| Crystal | Space group | Case | Method | Remark | Result |
|---|---|---|---|---|---|
| bixbyite indium oxide | Ia-3, cubic | indium-site tantalum (Ta$_{In}$), charge +2, on the In site with 6 O at 2.13 to 2.23 Å, atom: O with 1 Ta at 1.97 Å and 3 In at 2.25 to 2.37 Å, 2.0 Å from the defect | HSE06 ΔSCF on r2SCAN geometries | such values missed their lab check | O 1s XPS chemical shift relative to the defect-free host 1.29 eV |
| aqueous conversion of [Co(C3H5O3)(H2O)5]⁺ (octahedral, quartet, ligand bound by 1 carboxyl O, protonated at alcohol O) to [Co(C3H5O3)(H2O)3]⁺ (trigonal bipyramidal, quartet, ligand bound by 1 alcohol OH and 1 carboxyl O, protonated at coordinated alcohol O) | - | balanced by liquid water; ligand, in any protonation state: L-lactate | LC-ωPBE-D3(BJ)/SMD//B3LYP-D4 with no outer waters | not checked against measurements | standard Gibbs energy change at 25 °C -2.9 kJ mol⁻¹ |
| Si (silicon) | - | arsenic-carbon pair (As$_{Si}$–C$_{i}$), net charge +1 e | DFT-r2SCAN | such values missed their lab check; one k-point can split like atoms by about 0.3 eV; the frozen core may make Si's shifts 10 to 20% too large | Si 2p initial-state CLS (binding-energy scale, perfect-crystal reference) of one atom at a distance of 4.3 Å from the defect centre 0.02 eV; Si 2p initial-state CLS (binding-energy scale, perfect-crystal reference) of one atom at a distance of 4.8 Å from the defect centre 0.18 eV; Si 2p initial-state CLS (binding-energy scale, perfect-crystal reference) of one atom at a distance of 5.4 Å from the defect centre 0.23 eV |
| InGaZnO$_{4}$ with an amorphous structure | - | Ga atom (bonded to 4 O; 3.86 Å from the defect) at an O vacancy (charge +2; the missing O was bonded to 1 Ga and 2 Zn; nearest metals Zn at 1.9 Å, Ga at 2.1 Å, Zn at 2.6 Å, Zn at 2.8 Å and Zn at 3.3 Å) | HSE06 on r2SCAN geometries | such values missed their lab check; a learned potential made the glass | quadrupole interaction constant C_Q of the ⁷¹Ga nucleus -25.8 MHz |
| β-silicon nitride | - | titanium-hydrogen pair (Ti$_{Si}$–H$_{i}$), charge 0, spin 1/2, about Cs symmetry, nucleus: Si with 4 N at 1.73 to 1.74 Å, 4.64 Å from the atom with the most spin | DFT-HSE06 | the isotropic part lacks core polarization | isotropic hyperfine interaction with the ²⁹Si nucleus -4.28 MHz; anisotropic part b of the silicon-29 hyperfine interaction (where A∥ = a + 2b) -0.39 MHz |
| gas-phase dissociation SiMe2(NH2)2⁺ → SiMe2(NH2)⁺ + NH2 | - | - | ωB97M-V//ωB97X-D3(BJ) | not checked against measurements | dissociation energy at 0 K 1.81 eV |
| P42/nmc tetragonal HfO$_{2}$ containing 6.25% scandium and 6.25% tantalum on the metal sites | - | zero pressure, one Hf$_{28}$Sc$_{2}$Ta$_{2}$O$_{64}$ SQS | r2SCAN+rVV10 | - | mass density ρ 10.205 g/cm³ |
| gas-phase dissociative ionization e⁻ + AlCl2(NHtBu) → AlCl(NHtBu)⁺ (rearranged) + Cl + 2 e⁻ | - | - | B2GP-PLYP-D3(BJ)//ωB97X-D3(BJ) | not checked against measurements | E$_{th}$ (thermochemical, 0 K) 11.59 eV |
| dried non-crystalline SiO$_{2}$ with strained, surface-exposed Si and free OH at an areal density of 1.4 nm⁻² | - | N atom (bonded to 3 H, and to Si of the surface) of intact adsorbed NH3, coverage 0.69 × 10¹⁴ cm⁻² | PBEsol ΔSCF on r2SCAN+rVV10 geometries | not checked against measurements; one small patch, and a learned potential made the glass; the surface is metastable, as it has a lower form | N 1s chemical shift referenced to the nitrogen atom bonded to 3 H in the free NH$_{3}$ molecule 2.78 eV |
| amorphous phase of In-Ga-Zn-O with 3:1:2 cation stoichiometry | - | H atom (neighbours Zn at 1.71 Å (which has 3 O), In at 2.07 Å (5 O); nearest O at 2.64 and 2.65 Å) at an O vacancy holding one H (charge +1; as H on metal; the missing O was bonded to 2 In, 1 Ga and 1 Zn; nearest metals Zn at 2.0 Å, In at 2.1 Å, Ga at 2.3 Å, In at 2.5 Å and Zn at 3.2 Å) | HSE06 on r2SCAN geometries | such values missed their lab check, which had only other elements; a learned potential made the glass | C_Q(²H) 0.033 MHz; η$_{Q}$ 0.67 |
| Ca and Si co-doped wurtzite AlN (16.7% and 16.7% of cation sites, respectively) | - | (0001) film, equibiaxial strain +1%, one SQS realization (Al$_{32}$Ca$_{8}$Si$_{8}$N$_{48}$), single polarization domain | DFT-r2SCAN | the same calculation in r2SCAN+rVV10 missed its lab check | effective d$_{33}$ of a film clamped by its substrate, along the film normal 4.08 pm/V |
| H-terminated Si$_{0.5}$Ge$_{0.5}$(100)-(2×1) (one H per dimer atom) | - | Hf atom (in C9H24HfN3; bonded to 3 N, and to Si of the surface) of the adsorbed product of the step Si-H* + Hf(NEtMe)4 → Si-Hf(NEtMe)3* + HNEtMe, coverage 0.82 × 10¹⁴ cm⁻² | r2SCAN on r2SCAN+rVV10 geometries | one random arrangement of the alloy; the product may have lower forms | ground-state q$_{Bader}$(Hf) 2.15 e; final-state partial charge on Hf from Bader analysis, including the charge of the core hole 1.99 e; ΔN$_{Bader}$ of the adsorbate (core-hole state minus ground state, overestimates charge transfer) 0.44 |
| alpha-alumina | R-3c, rhombohedral | zirconium-hydrogen pair (Zr$_{Al}$–H$_{i}$), charge 0, atom: O with 3 Al at 1.85 to 1.95 Å and 1 Zr at 2.02 Å, 2.0 Å from the defect | PBEsol ΔSCF on r2SCAN geometries | such values missed their lab check | O 1s XPS chemical shift relative to the defect-free host -0.04 eV |
| cubic diamond (carbon) | - | substitutional fluorine dopant (F$_{C}$), charge -1, spin 1, about C3v symmetry, nucleus: C with 4 C at 1.54 to 1.56 Å, 2.56 Å from the atom with the most spin, mean of 6 alike | r2SCAN on HSE06 geometries | in a test radical the isotropic part was over 25% off the all-electron value | A$_{iso}$(¹³C) 4.64 MHz; anisotropic ¹³C HFC A$_{aniso}$ (A∥ = A$_{iso}$ + 2A_aniso) 0.68 MHz |
| CpTiCl3* + AlH$_{3}$* → CpTiCl2* + AlH$_{3}$Cl* on the Al-terminated γ-TiAl(110) surface | - | - | optB88-vdW//rev-vdW-DF2 | the same calculation in rev-vdW-DF2 missed its lab check; the path may rise further; only an estimate, as no saddle converged; further bonds break past the saddle | activation energy E$_{a}$ (reference: reactants adsorbed separately) 0.34 eV |
| amorphous phase of In-Ga-Zn-O with 1:3:2 cation stoichiometry | - | Ga atom (neighbours O at 1.87, 1.88 and 1.89 Å; H at 1.56 Å; nearest metal Ga at 2.97 Å; 1.56 Å from the defect) at an O vacancy holding two H (charge +1; as two H on metals; the missing O was bonded to 1 In, 1 Ga and 2 Zn; nearest metals Ga at 1.7 Å, Zn at 1.9 Å, Zn at 2.3 Å, In at 2.8 Å and Zn at 3.5 Å) | DFT-r2SCAN | a learned potential made the glass; this method's Ga and In couplings were 30 to 70% too small in two measured radicals; the isotropic part lacks core polarization; this form is never the stable one in HSE06 | ⁶⁹Ga isotropic hyperfine coupling constant 82.4 MHz; smallest-magnitude principal value of the ⁶⁹Ga hyperfine tensor 77.1 MHz; intermediate-magnitude principal component of the gallium-69 hyperfine interaction 78.6 MHz; principal ⁶⁹Ga hyperfine coupling constant of largest magnitude 91.6 MHz |
| vacancy-compensated Ca-doped wurtzite Al$_{0.75}$Sc$_{0.25}$N (Ca on 18.8% of cation sites, vacancies on 6.25% of N sites) | - | zero pressure, one Al$_{27}$Sc$_{12}$Ca$_{9}$N$_{45}$ SQS | DFT-HSE06 | - | stiffened longitudinal acoustic velocity along c 7.75 km/s |
| (0001) surface of ruthenium with all fcc hollow sites occupied by hydrogen atoms | - | reaction H2 → H* + H*, surface cell area 1.01 nm² | r2SCAN+rVV10 | - | transition-state distance of the cleaved H-H bond 1.41 Å; lower limit on the imaginary-mode wavenumber at the TS 206 cm^-1; ZPE correction to the transition-state energy, relative to the separated reactants 0.03 eV |
| amorphous Ta2O5 with 4.7 OH per nm² | - | bis(2,4-dimethylpentadienyl)ruthenium adsorbed, 1.27 nm² cell | r2SCAN+rVV10 | not checked against measurements; one patch of a glass that a learned potential made; the slab has a lower form | energy change on adsorption of the intact molecule (negative if bound) -1.41 eV |
| cuprite cuprous oxide | - | hydrogen in an interstitial position (H$_{i}$), charge +1, atom: O with 1 H at 0.99 Å and 3 Cu at 1.89 to 1.90 Å, 1.0 Å from the defect | r2SCAN ΔSCF | such values missed their lab check; r2SCAN's shift here is over 100% off that measured for like bonds | O 1s XPS chemical shift relative to the defect-free host 1.96 eV; initial-state term of ΔE$_{B}$(O 1s) (defective minus perfect crystal) 1.33 eV; screening contribution to the O 1s binding-energy shift with respect to the pristine crystal 0.63 eV |
| GaAs (gallium arsenide) | F-43m, cubic | uniaxial strain ε$_{zz}$, z ⊥ (111), ε$_{xx}$ = ε$_{yy}$ = ε$_{xy}$ = 0 | RPBE | - | true tensile stress at 1.2% strain 1.39 GPa; true tensile stress at 3% strain 3.31 GPa; true tensile stress at 6% strain 6.03 GPa; true tensile stress at 9% strain 8.03 GPa; true tensile stress at 12% strain 9.21 GPa; true tensile stress at 13.8% strain 9.39 GPa |
| wurtzite Al0.75Sc0.25N with La on 2.08% of the cation sites | - | stress-free, one quasi-random Al35Sc12LaN48 cell, uniform polarization reversal through the layered hexagonal structure | HSE06 on r2SCAN+rVV10 geometries | - | calculated band-gap energy (at the transition state) 3.02 eV |
| single argon atom on a pristine suspended graphene membrane | - | at the transition state for permeation | r2SCAN+rVV10 | bonds of the sheet break open | net spin moment 0.00 μB |
| Ga adatom on a free-standing 1H-TaS$_{2}$ monolayer containing a single top-layer S vacancy | - | adsorbed from above, 47-atom sheet supercell | rev-vdW-DF2 | - | vacuum level on the atom's side minus Fermi level 5.36 eV |
| Fd-3m Ge_(1−x)Bi_x with x = 1.85% (8.1×10²⁰ substitutional Bi atoms per cm³) | - | periodically doped with neutral impurities, r2SCAN cell parameters from before doping, excluding SOC, CB edge read at the L point | HSE06 on r2SCAN geometries | not checked against measurements | change in VBM energy due to doping, with the host atom cores as reference -0.042 eV; Bloch character retained by the valence band edge 99 %; fraction of the valence band edge state on bismuth 3.1 %; conduction-band shift ΔE$_{c}$ relative to the undoped crystal, aligned at the host cores -0.114 eV; remaining spectral weight at the bottom of the conduction band 96 %; Bi share of the CB edge 3.9 % |
| gaseous MoO2F2 | - | 10 Pa in 100 Pa N$_{2}$ | r2SCAN-D4//PBE0-D3(BJ) | not checked against measurements | log10 of the monomeric fraction of all formula units in equilibrium at 100 °C 0.0; log10 of the monomeric fraction of all formula units in equilibrium at 200 °C 0.0; log10 of the monomeric fraction of all formula units in equilibrium at 300 °C 0.0; log10 of the monomeric fraction of all formula units in equilibrium at 400 °C 0.0 |
| amorphous In-Zn oxide (In:Zn = 1:5) | - | Zn atom (bonded to 4 O; 2.55 Å from the defect) at interstitial H (charge +1; as a hydroxyl; nearest metals Zn at 2.5 Å, Zn at 2.5 Å, Zn at 2.5 Å, Zn at 2.6 Å and Zn at 2.7 Å) | DFT-r2SCAN | not checked against measurements; a learned potential made the glass; without the cell's charged background, about 0.2 eV higher per unit of positive charge; with the core hole its sign may differ | initial-state Zn 1s core-level binding energy shift relative to the Zn average in the defect-free film 0.30 eV; Zn 1s BE shift (initial state only, same atom, defective minus pristine) 0.42 eV |
| the gas-phase dissociation SiCl2(NiPr2)⁻ → SiCl2 + NiPr2⁻ | - | - | ωB97M-V//ωB97X-D3(BJ) | not checked against measurements | dissociation energy at 0 K 3.73 eV |
| (21-30) 180° domain wall in wurtzite Zn$_{0.500}$Mg$_{0.500}$O | - | kinked IDB*, kink spacing 2½ cells, migrating by kink motion, single random configuration of 216 sites | r2SCAN+rVV10 | - | a (single domain) 3.247 Å; single-domain lattice constant c 5.131 Å |
| gallium zinc oxide (amorphous, 2 Ga per 1 Zn) | - | O atom (bonded to 2 Ga and 1 Zn; 3.83 Å from the defect) at interstitial H (charge -1; as a hydroxyl; nearest metals Ga at 2.5 Å, Ga at 2.5 Å, Zn at 2.9 Å, Ga at 3.0 Å and Ga at 3.2 Å) | DFT-r2SCAN | such values missed their lab check; a learned potential made the glass; metals trap two of the electrons, and in HSE06 such forms are almost never as stable as charge +1; includes a lasting rearrangement of the glass | ¹⁷O quadrupolar coupling constant C_Q 4.87 MHz; η$_{Q}$ 0.41 |
| wurtzite-structure (B4) CoO(0001) with 5.7 bridging OH per nm², standing in for the native oxide of cobalt | - | reaction [C5H7O2]* + MoCl5 → Cl* + [C5H7O2]MoCl4* at a full inhibitor layer of acetylacetone (enol) (bound by Hacac + OH* → C5H7O2* + H2O; 2.8 per nm²), less one molecule per cell,, surface cell area 1.40 nm² | HSE06-D3(BJ)//r2SCAN+rVV10 | not checked against measurements; in the adsorbed product the ligand only bridges to the surface; its electronic state is in doubt; other bonds change too | ΔE$_{r}$ for forming the adsorbed products from the non-interacting reactants -2.77 eV |
| gaseous Zn(NEtMe) | - | name: (ethylmethylamido)zinc | CCSD(T)//ωB97X-D3(BJ) | not checked against measurements | vertical ionisation energy (VIE) 7.49 eV; vertical electron affinity 1.17 eV; electron affinity (adiabatic) 1.37 eV; negative-ion vertical detachment energy 1.68 eV |